Calculated properties

MACE-MPA-0+D3(BJ) (machine-learned potential) predicts that the (100) surface of t-O$_2$Zr (9.0-Å-thick slab) has a surface energy γ of 1.64 J m-2. When O2Zr (tetragonal, P42/nmc) is measured, the mean surface energy is 0.9 J/m² (powder, nanostructure, surface enthalpy, nanocrystalline, area from XRD crystallite size, oxide melt solution calorimetry).
GGA-PBE gives the (11-20) surface of MoN$_2$Zr (P-6m2, No. 187) (6.0-Å-thick slab) (remark: doubtful: it includes the strain energy of another functional's geometry) a surface energy γ of 1.62 J m-2.